Computed values

crystal & case & functional & Bader atomic charge q(Ru) in the electronic ground state [e] & QTAIM charge of Ru in the presence of the core hole, including the hole's charge [e] \\
\hline
adsorbate-free Ru(0001) & surface Ru atom (bonded to 9 Ru, and to C of the adsorbate; 0.1 Å above the adsorbate-free surface's top heavy atom) beside intact adsorbed CO, at a coverage of 0.99/nm² & r²SCAN on r²SCAN+rVV10 geometries & 0.06 & -0.24 \\